1. cubic double perovskite Sr2AlSbO6, ion: H, by: interstitial, directions: 3: r2SCAN (on a learned potential's structures, which DFT didn't relax again where its forces were small, with any size correction from that potential's own relaxations) Em (H_i, 3D) 0.62 eV